DFT results

Heusler SnPd2Hf (Fm-3m), (110) facet, 11.5 Å thick film | optB86b-vdW | WF: 4.48 eV
tetragonal Pd4ZrCa3 (P4/mmm), (110) facet, 7.2 Å thick film | r2SCAN | WF: 3.32 eV
TaFeSr2O6, thin (010)-oriented layer, roughly 11 Å in thickness, outermost O sites occupied by Se | PBEsol | WF: 5.49 eV
Ti4IrAu (P4/mmm), (110) surface, 8.6 Å film | r²SCAN+SOC | WF: 4.07 eV
tetragonal Al3IrFe2 (P4/mmm), (110) facet, 4.1 Å thick film | r2SCAN | WF: 4.61 eV
tetragonal CaSrSb (I4/mmm), (100) facet, 7.2 Å thick film | r2SCAN | WF: 2.89 eV
monoclinic Cu2NiTi (P21/m), (010) facet, 7.5 Å thick film | r²SCAN+rVV10 | WF: 4.18 eV
Nb4InB2P (P-6m2), (11-20) surface, 8.2 Å film | PBEsol | WF: 3.86 eV
tetragonal PtPdCaGe2 (I-4m2), (100) facet, 8.6 Å thick film | optB88-vdW | WF: 4.14 eV
IrPd3As8 (R-3), (0001) surface, 6.9 Å film | r²SCAN+SOC (remark: doubtful: the cells may differ in a second way, such as a distortion that only some of them made, so their differences needn't come from the stated change) | WF: 4.92 eV
tetragonal Pt2LaMg2 (I4/mmm), (100) facet, 4.1 Å thick film | HSE06 | WF: 3.40 eV
Y2CuTe (Cmcm), (010) surface, 11.2 Å film | PBEsol | WF: 3.84 eV
rhombohedral Ni3Ta (R-3m), (0001) facet, 6.4 Å thick film | optB88-vdW | WF: 4.64 eV
monoclinic Sc2NO (C2/c), (001) facet, 11.1 Å thick film | HSE06 | WF: 1.63 eV
Nb2CSSe, neutral selenium vacancy (V_Se) in a sheet, 35-atom supercell | LDA (remark: doubtful) | WF: 5.40 eV
tetragonal Cr2Hf3N5 (I4/mmm), (001) facet, 10.9 Å thick film | HSE06 (remark: doubtful: this k-mesh is coarse for a metal) | WF: 1.85 eV
tetragonal NiCo2W (I-4m2), (100) facet, 3.5 Å thick film | HSE06 (remark: doubtful) | WF: 4.53 eV
tetragonal Zn5Cu4 (I4/mmm), (100) facet, 7.9 Å thick film | AM05 | WF: 3.59 eV
tetragonal HfSc2Ge2 (P4/mbm), (100) facet, 10.7 Å thick film | r2SCAN | WF: 3.59 eV
tetragonal MnMgSi (P4/nmm), (100) facet, 3.8 Å thick film | LDA | WF: 4.20 eV
tetragonal TaMoVO6 (P-421m), (100) facet, 9.5 Å thick film | PBEsol | WF: 4.97 eV
tetragonal ZrCo2Ge2 (I4/mmm), (100) facet, 7.5 Å thick film | r²SCAN+rVV10 | WF: 4.56 eV
tetragonal RuSrGe3 (I4mm), (100) facet, 6.6 Å thick film | r²SCAN+SOC | WF: 3.89 eV
tetragonal ZnAuFe (P4/nmm), (110) facet, 8.3 Å thick film | HSE12s | WF: 4.67 eV
cubic CoMn2V (Fm-3m), (110) facet, 4.0 Å thick film | MS-PBEl (remark: doubtful) | WF: 4.42 eV
orthorhombic Zr5CN4 (Immm), (010) facet, 9.1 Å thick film | PBEsol | WF: 2.40 eV
ScNbSi (P4/nmm), (100) surface, 7.7 Å film | optB86b-vdW | WF: 3.86 eV
rhombohedral AgPd2La3 (R-3c), (11-20) facet, 11.5 Å thick film | r2SCAN | WF: 2.49 eV
FeAlGe (P4/nmm), (001) surface, 21.9 Å film | rev-vdW-DF2 | WF: 4.23 eV
tetragonal Ga2PdIrSr (P4/nmm), (100) facet, 6.5 Å thick film | LDA | WF: 3.70 eV
monoclinic Pt2IrLa3 (C2/m), (100) facet, 13.7 Å thick film | HSE06 | WF: 3.08 eV
orthorhombic Zn2PdCaGe (Imm2), (100) facet, 8.3 Å thick film | r2SCAN | WF: 3.46 eV